Calculated properties

gaseous Si2H6 by ωB97X-D3(BJ) => dipole moment 0.00 D
gaseous CrOF3, name: trifluorooxochromium by ωB97M-V without VV10//ωB97X-D3(BJ) => dipole moment 1.14 D
gaseous Gd(C12H22NO2)3 (C12H22NO2 has SMILES CCC(C=C([O-])C(C)(C)C)=NCCOC), from the crystal with space group P-1, 2 formula units per primitive cell, hypothetical packing copied from the Nd analogue by rev-vdW-DF2 => dipole moment 2.16 D, mean Gd-O bond length 2.445 Å, mean Gd-N bond length 2.519 Å
gaseous GaOF, name: fluorooxogallium by ωB97M-V without VV10//ωB97X-D3(BJ) => dipole moment 2.61 D
free pair of neutral argon and cobalt atoms, lowest electronic state found, positive if the Co end is positive by scalar-relativistic r2SCAN => dipole moment (0.5 Å apart) -2.67 D, dipole moment (0.6 Å apart) 0.08 D, dipole moment (0.7 Å apart) -0.35 D, dipole moment (0.8 Å apart) 0.07 D, dipole moment (0.9 Å apart) 1.35 D, dipole moment (1 Å apart) 1.47 D
gaseous MoO2(SiCl3)Br by ωB97X-D3(BJ) (remark: a species has a lower, rearranged form) => dipole moment 1.32 D
free pair of neutral vanadium and zinc atoms, lowest electronic state found, positive if the Zn end is positive by scalar-relativistic r2SCAN => dipole moment (0.6 Å apart) -2.75 D, dipole moment (0.7 Å apart) -3.57 D, dipole moment (0.8 Å apart) -4.22 D, dipole moment (0.9 Å apart) -4.71 D, dipole moment (1 Å apart) -4.84 D, dipole moment (1.1 Å apart) -1.08 D
gaseous Te(SiMe3)2, name: bis(trimethylsilyl)tellurium by ωB97M-V without VV10//ωB97X-D3(BJ) => dipole moment 1.89 D
gaseous SiH2(NMe2)2, name: bis(dimethylamino)silane by ωB97M-V without VV10//ωB97X-D3(BJ) => dipole moment 0.88 D
gaseous GaBr3(SMe2) by PBE0-D3(BJ) => dipole moment 6.15 D, HOMO energy -7.93 eV, computed HOMO-LUMO gap 6.56 eV, zero-point energy 211.4 kJ/mol, standard entropy at 298 K 480 J/(mol K), harmonic wavenumber of the strongest infrared band 321 cm-1
gaseous BMe2(OH), name: hydroxydimethylborane by ωB97M-V without VV10//ωB97X-D3(BJ) => dipole moment 1.39 D
gaseous CoCp(vtms)(CO), vtms: vinyltrimethylsilane by PBE0-D3(BJ) => dipole moment 1.76 D, HOMO energy -5.85 eV, computed HOMO-LUMO gap 5.13 eV, zero-point energy 655.0 kJ/mol, standard entropy at 298 K 548 J/(mol K), harmonic wavenumber of the strongest infrared band 2087 cm-1